Computed values

[DFT-r2SCAN] ZnTe (P6422, no. 181), Co_Zn defect, 1 in 12: lattice constant a = 4.292 Å, lattice constant c = 9.697 Å, mean distance from the doped site to its 4 nearest neighbours = 2.646 Å, change in volume per atom = -0.559 %
[DFT-r2SCAN] ordered Ta0.5Nb0.5Ru2Rh (Pmm2, no. 25), Au_Ru defect (site 4 of 4), 1 in 16: lattice constant a = 3.868 Å, lattice constant b = 3.896 Å, lattice constant c = 7.735 Å, mean distance from the doped site to its 12 nearest neighbours = 2.787 Å, change in volume per atom = 0.649 %